FrLuZnTe₃ (space group Cmcm, no. 63) / r2SCAN+rVV10 / electric field gradient (EFG) Vzz at francium nuclei 12.3 ×10²¹ V/m² / electric field gradient asymmetry η at the francium nucleus 0.37 / electric field gradient (EFG) Vzz at lutetium nuclei 7.80 ×10²¹ V/m² / electric field gradient asymmetry η at the lutetium nucleus 0.25 / Lu quadrupolar coupling constant CQ (absolute value) 659 MHz / highest-frequency Lu NQR line 140 MHz